DFT results

crystal, space group, method, remark, result
AlPd3Mg3, R-3m, r²SCAN, -, mean Bader atomic volume of magnesium 6.2 Å^3; mean Bader atomic volume of palladium 29.6 Å^3; mean Bader atomic volume of aluminum 12.2 Å^3
AmLuRa2O6, Fm-3m, r2SCAN shifted to the HSE06 gap, -, refractive index in the long-wavelength limit 2.14; optical dielectric constant 4.58; refractive index at 589 nm 2.22; νd 17; threshold energy for direct absorption of 1 per micrometer 3.20 eV; calculated energy difference ΔE (absorption onset minus band gap) 0.14 eV
Bi2MnCa, P4/nmm, r2SCAN+rVV10, -, wavelength of the dip in R(λ) 600 nm; reflectance at the dip minimum 35 %
KC4N3, P-1, r2SCAN shifted to the HSE06 gap, -, threshold energy for direct absorption of 1 per micrometer 5.16 eV; calculated energy difference ΔE (absorption onset minus band gap) 0.05 eV; threshold energy for direct absorption of 10 per micrometer 6.07 eV; 589 nm absorption coefficient due to k-conserving transitions 0.00 per μm; maximum theoretical PV efficiency for a 0.5-micrometer-thick absorber (direct absorption only) 0.0 %
RbMnPdCl6, Cm, r2SCAN+U+rVV10, -, effective mass of holes in the b direction 0.30 m_0; hole eff. mass (2° from ab-plane normal) 14 m_0; hole eff. mass (2° from a) 32 m_0
ZrLa2S5, Pnma, r²SCAN, -, average Bader charge of La 1.92 e; average Bader charge of Zr 2.19 e; average Bader charge of S -1.21 e
Y2Bi4S9, P-3c1, r2SCAN+rVV10, -, bulk elastic modulus 69 GPa
LiCdWF8, I-4, r2SCAN with spin–orbit coupling, -, spin magnetization μ₀M 0.09 T
Al2Cu2PdNiZr2, P-4m2, r²SCAN, -, electron occupation of the 4d subshell per zirconium atom 3.3; occupied Zr 4d band centre relative to EF -2.57 eV; electron occupation of the 3d subshell per nickel atom 8.8; occupied Ni 3d band centre relative to EF -1.96 eV; electron occupation of the 4d subshell per palladium atom 9.2; occupied Pd 4d band centre relative to EF -3.84 eV
K2Zr7Cl18, P-1, r2SCAN+rVV10, -, NN Zr–Cl separation 2.48 Å; NN K–Cl separation 3.42 Å
Pu3O5N, C2/c, r2SCAN+U, -, Pu-6d N(EF) per eV per Pu atom 0.003; Pu-5f N(EF) per eV per Pu atom 0.057; N-2p N(EF) per eV per N atom 0.054; O-2p N(EF) per eV per O atom 0.006
ZrMg2Sc2, I4/mmm, r²SCAN, "metallic, and in good metals electrons carry most of the heat", electron thermal conductivity ke at room temperature (WF law) 20 W m-1 K-1; K/G 1.54; longitudinal wave velocity 5.65 km s⁻¹; shear wave velocity 3.33 km s⁻¹; average speed of sound 3.69 km s⁻¹; Debye characteristic temperature 384 K; κ_min 0.83 W m-1 K-1